Crystal  Space group  Case  Functional  Remark  Result
Sb2STe2  Cm  -  r2SCAN+D3(BJ)  -  length of lattice vector a 14.84 Å; cell parameter along the b axis 4.094 Å; lattice parameter c 10.15 Å; ρ 5.736 g/cm³; ⟨d_NN⟩ 2.711 Å; lattice parameter β (conventional cell) 94.12 deg
VSn2  Fddd  +1.6% [010] uniaxial strain, lateral dimensions fixed  PBEsol  -  ⟨d_NN⟩ 2.778 Å; shortest center-to-vertex distance in the Sn coordination polyhedron 2.766 Å; largest Sn–ligand distance in the first coordination shell 3.539 Å
orthorhombic NiGe  -  (010)-plane biaxial strain: +1.6%  PBE  -  largest Ni–ligand distance in the first coordination shell 2.835 Å; strain perpendicular to the (010) plane -2.103 %
LiNbO3-type InFeO3  -  -  HSE06  not the ground state  highest spin moment of any atom 4.237 Bohr magnetons
ordered Mg0.5Cd0.5  Fd-3m  -  PBE  -  electronic DOS in a window of about ±0.2 eV centered on the Fermi energy 0.368 states/eV per atom; avg. Fermi velocity v_F 13.22 10⁵ m/s
alpha-NaAlO2  R-3m  under uniaxial strain of -1% in the [1-100] direction  PBE+D3  -  energy difference ΔE with respect to the unstrained lattice 0.920 meV/atom; uniaxial normal stress (compression negative) -3.134 GPa
rock-salt LaAs  Fm-3m  -  r²SCAN  -  G_VRH 43.85 GPa; Young's modulus (Voigt–Reuss–Hill average) 108.8 GPa; second-order elastic constant C11 158.3 GPa; second-order elastic constant C12 25.62 GPa; second-order elastic constant C44 33.03 GPa
In2NAs  P3m1  -  LDA  -  electronic DOS in a window of about ±0.2 eV centered on the Fermi energy 0.200 states/eV per atom
BaTm2MnO5  I4/mcm  -  PBE+U  -  atomic volume 14 Å³ per atom
Co3Cu2  P3m1  (0001)-plane biaxial strain: +1%  PBE  -  atomic volume 11 Å³ per atom
AlBNP  P3m1  (0001)-plane biaxial strain: -2%  r²SCAN  -  conduction-band effective mass 0.41 mₑ
VNbO4  I-4m2  (100)-plane biaxial strain: +0.5%  MACE-MPA-0 (machine-learned potential)  -  atomic volume 13 Å³ per atom